Simulation summary

* Mg14InBi [P-6m2], Ag substituting for Mg (next to 1 Bi, 1 In and 10 Mg), 1 in 42: r²SCAN+rVV10 substitution energy -0.2 eV
* NdTeCl (0 0 1) [#129], slab thickness = 8.0 Å: DFT-PBEsol mean distance to the nearest neighbour 3.037 Å, distance between the film's outermost nuclei 5.958 Å, shortest distance between two atoms 2.904 Å
* MoAl (1 1 0) [#227], slab thickness = 4.4 Å: DFT (LDA) (remark: doubtful: it includes the strain energy of another functional's geometry) surface energy 2.5 J/m2
* barium iridate (BaIrO₃) [#15], lutetium incorporated on the barium sublattice (10-fold site), 1-in-6 replacement: SevenNet-l3i5 (machine-learned potential) substitution energy -1.4 eV
* chromium gallium carbide MAX phase [#194], rhenium incorporated on the chromium sublattice, 1-in-16 replacement: DFT-HSE06 density of states within about 0.4 eV of the Fermi level 0.225 states/eV per atom, spin polarisation near the Fermi level 18.40 %, net spin moment of the cell 35.01 μB, largest spin moment on one atom 2.549 μB
* Fe₇Co (1 1 0) [#69], slab thickness = 4.0 Å: DFT-PBEsol net magnetic moment 2.5 μB/atom
* Sr₃AgIn (0 0 1) [#63], slab thickness = 8.5 Å: DFT-r2SCAN mean distance to the nearest neighbour 3.353 Å, distance between the film's outermost nuclei 5.758 Å, shortest distance between two atoms 3.171 Å
* V6Fe7 [R-3m], (10-11) surface, 3.9 Å film: DFT-r2SCAN (remark: doubtful) surface energy 2.5 J/m2
* Zr3Pt4 [R-3], Pd substituting for Pt (site 1 of 3), 1 in 16: DFT-r2SCAN lattice constant a 12.61 Å, lattice constant c 5.544 Å, mean distance from the doped site to its 8 nearest neighbours 2.797 Å, change in volume per atom -0.142 %
* NiCuAl (0 0 1) [#63], slab thickness = 9.5 Å: PET-OMat-S (machine-learned potential) surface energy 1.8 J/m2
* ScCoSn₄ [#69], zinc incorporated on the cobalt sublattice, 1-in-4 replacement: SevenNet-0 (machine-learned potential) substitution energy 0.5 eV
* Cs₂Zn₃S₄ [#72], gallium incorporated on the zinc sublattice (site 2 of 2), 1-in-12 replacement: DFT-r2SCAN lattice constant a 5.899 Å, lattice constant b 11.31 Å, lattice constant c 14.05 Å, mean distance from the doped site to its 4 nearest neighbours 2.515 Å, change in volume per atom 1.166 %
* W₂GeSi₃ (0 1 0) [#71], slab thickness = 11.9 Å: DFT-PBEsol surface energy 2.5 J/m2
* RbAgGaF₆ (1 0 0) [#5], slab thickness = 5.7 Å: DFT-PBEsol surface energy 0.3 J/m2
* Be₂HgZnS₄ [#8]: r²SCAN+D4 hole mass (harmonic mean over directions) 0.542 m_e
* cinnabar-type mercuric selenide, silicon incorporated on the selenium sublattice, Si doping level: 8.33%: HISS (remark: doubtful) calculated widest gap near the Fermi level 0.615 eV; vs experiment: undoped HgSe (F-43m): band gap = 0.0 eV (zero-gap material)
* PrPd2Si2 [I4/mmm]: DFT-HSE06 (remark: not the ground state) density of states within about 0.2 eV of the Fermi level 0.397 states/eV per atom, spin polarisation near the Fermi level -5.77 %, largest spin moment on one atom 2.001 μB
* GaAlSeS [#164]: HSE06+D3 volume 23 Å³/atom
* Au₇In₂Ga₂ [#12]: DFT-r2SCAN (remark: doubtful: it relaxed to a cell whose proportions differ from the given one's by over 8%) formation energy -0.2 eV/atom
* Ag₃Sn₄ [#12]: DFT-HSE06 density of states within about 0.2 eV of the Fermi level 0.334 states/eV per atom
* VZnHgGa [#47]: DFT-r2SCAN density 10.27 g/cm³, mean distance to the nearest neighbour 2.751 Å, mean distance from Zn to its 12 nearest neighbours 2.809 Å, mean distance from Hg to its 12 nearest neighbours 2.809 Å
* LiO3 [Imm2], (100) surface, 8.2 Å film: MS1 work function 5.4 eV
* Ba3SrSe3Te [Immm]: DFT-r2SCAN shear modulus (Hill average) 22.52 GPa, Young's modulus (Hill average) 56.28 GPa, energy of mixing from Ba4Se3Te and Sr4Se3Te in the I4/mmm structure 10.19 meV/atom, Poisson's ratio (Hill average) 0.250, longitudinal speed of sound in a polycrystal 3.740 km/s, transverse speed of sound in a polycrystal 2.160 km/s
* antifluorite lithium sulphide (1 1 0), slab thickness = 4.0 Å: PBEsol+D3(BJ) ionization energy 5.2 eV
* ZrNi3Ge2 [P63/mmc], neutral Zr vacancy, 36-atom cell: DFT-HSE06 density of states within about 0.4 eV of the Fermi level 0.449 states/eV per atom
* AuZn (0 0 1) [#198], slab thickness = 5.0 Å: vdW-DF3-opt1 (remark: doubtful) density of states within about 0.2 eV of the Fermi level 0.398 states/eV per atom
* Sr3Ta4O12 [Im-3]: DFT-PBEsol (remark: doubtful) density of states within about 0.4 eV of the Fermi level 0.159 states/eV per atom
* Zr₃TaC₂ [#164]: r²SCAN+SOC density of states within about 0.4 eV of the Fermi level 0.691 states/eV per atom, energy of mixing from Ta2C and Zr2C in the P-3m1 structure 38.41 meV/atom
* Hf₄Ni₄BiSb₃ [#42]: r²SCAN+D3(BJ) formation energy -0.4 eV/atom
* FePt₅ (1 0 1) [#123], slab thickness = 8.0 Å: DFT-PBEsol surface energy 2.2 J/m2
* monoclinic zinc diarsenide, chlorine incorporated on the arsenic sublattice (site 3 of 4), 1-in-16 replacement: PBE0 calculated widest gap near the Fermi level 1.671 eV, calculated gap between filled and empty levels 1.671 eV; vs experiment: undoped ZnAs2 (P21/c): band gap = 0.92 eV
* CaGe₄O₉ [#5]: DFT-r2SCAN (remark: doubtful) hole mass (harmonic mean over directions) 4.924 m_e